Simulation summary

With CCSD(T)//PBE0-D3(BJ), we obtain for the gas-phase reaction Ni(Me-amd)2 + H2O → Ni(OH)(Me-amd) + HMe-amd (Me-amd: N,N'-dimethylacetamidinato) (remark: not checked against measurements; the saddle lies below the separated products; the products need a change of spin; the barrier from the reactants' complex may be much higher) a ΔH‡ (298 K), one step, relative to separated reactants of 42.3 kJ/mol.
Calculations on the gas-phase reaction MoO2Br2 + cyclo[NHSiH2NHSiH2] → MoO2(NHSiH2NHSiH2Br)Br (second reactant: a molecular model of a silazane ring of two Si; surface modeled: silicon nitride) with ωB97M-V//ωB97X-D3(BJ) (remark: not checked against measurements; a structure keeps a stray imaginary mode) yield an activation enthalpy ΔH‡ at 298 K for the singlet pathway from isolated reactants of -5.0 kJ/mol.